When Ag5Sb4 in I4/mmm is calculated with r2SCAN, the Sb-site Vzz is 9.76 ×10²¹ V/m², the EFG asymmetry (Sb) is 0.08, the Sb quadrupolar coupling magnitude is 128 MHz and the frequency of the uppermost Sb NQR line is 38.4 MHz.